Within DFT (PBEsol), orthorhombic Sc2Ga3N5 (space group Imm2, orthorhombic) (remark: doubtful) is found to have a CBM effective mass of 0.79 m_0.
rhombohedral NaYSSe (space group R3m, rhombohedral) was studied in r2SCAN meta-GGA, where its CBM effective mass equals 0.54 m_0.